First-principles data

ωB97M-V//ωB97X-D3(BJ) run on the gas-phase dissociation In(MeCp)Me → In(MeCp) + CH3 (remark: not checked against measurements) finished: BDE(0 K) = 0.26 eV